A S–B defect pair (S_C–B_C) in cubic diamond (C) (charge 0, spin 1/2, about Cs symmetry, nucleus: C with 3 C at 1.52 to 1.54 Å and 1 B at 1.55 Å, 2.53 Å from the atom with the most spin) was studied in DD-PBE0 on HSE06 geometries, where its ¹³C Fermi contact term a equals 20.9 MHz, its ¹³C anisotropic hyperfine parameter b (A∥ = a + 2b) equals 1.46 MHz and its integrated spin magnetization in the atom's Voronoi volume equals 0.024 electrons.